DFT results

When Ir on Si's site in 3C-SiC (F-43m) (3C polytype, charge 0, spin 1/2, about Cs symmetry, nucleus: C with 4 Si at 1.88 to 1.89 Å, 4.77 Å from the atom with the most spin, mean of 2 alike, the 3rd highest in isotropic coupling's size of 4 such) is calculated with HSE06 (remark: probably depends on the cell's size), the principal ¹³C hyperfine coupling constant of smallest magnitude is 11.5 MHz, the middle principal component of the carbon-13 HFC tensor (ordered by magnitude) is 11.5 MHz, the ¹³C hyperfine principal value Azz (largest in magnitude) is 13.6 MHz and the core polarisation term of the ¹³C isotropic HFCC is -0.33 MHz.
When substitutional manganese in diamond (C) (charge +1, spin 1, about C3v symmetry, nucleus: C with 4 C at 1.51 to 1.55 Å, 2.56 Å from the atom with the most spin, mean of 12 alike) is calculated with HSE06, the principal ¹³C hyperfine coupling constant of smallest magnitude is 9.17 MHz, the middle principal component of the carbon-13 HFC tensor (ordered by magnitude) is 9.19 MHz, the ¹³C hyperfine principal value Azz (largest in magnitude) is 14.3 MHz and the core polarisation term of the ¹³C isotropic HFCC is -0.69 MHz.